First-principles data

When Ba3ZrO5 [P4/mmm] (species: CO2) is calculated with r2SCAN meta-GGA, the negative of the reaction energy for CO$_2$ uptake is 2.85 eV per molecule and the first-step CO$_2$ uptake by mass is 7.5 %.